intermetallic Ag2Cu3NiSn2 (Amm2) by LAK => density of states within about 0.2 eV of the Fermi energy 0.371 states/eV per atom
cobalt platinum nickel silicide CoPt2NiSi4 (Pm), -1% [001] uniaxial strain by DFT (PBEsol) => density of states within about 0.2 eV of the Fermi energy 0.255 states/eV per atom, E_strained − E_unstrained 0.900 meV per atom, uniaxial stress σ (positive in tension) -2.124 GPa
intermetallic TiPdZn2 (P4/mmm) by DFT (r2SCAN) => density of states within about 0.2 eV of the Fermi energy 0.737 states/eV per atom, mean Fermi velocity ⟨vF⟩ 3.625 10⁵ m/s
β-Ni3Sb (Fm-3m) by DFT (LDA) => density of states within about 0.2 eV of the Fermi energy 0.683 states/eV per atom, mean Fermi velocity ⟨vF⟩ 5.062 10⁵ m/s
ordered PtGe0.25Si0.75 (Pm) by rSCAN => density of states within about 0.2 eV of the Fermi energy 0.229 states/eV per atom
CsCl-type ZnAg by DFT (PBE) => density of states within about 0.2 eV of the Fermi energy 0.250 states/eV per atom
Ga2Se2Te, two-dimensional (2D) nanosheet by revPBE => density of states within about 0.2 eV of the Fermi energy 0.286 states/eV per atom
ZrTi3Si2Ge2 (Pm), ε_biax = -1% in the (001) plane by DFT (PBEsol) => density of states within about 0.2 eV of the Fermi energy 0.373 states/eV per atom, E_strained − E_unstrained 2.905 meV per atom, average in-plane stress (tensile positive) -2.588 GPa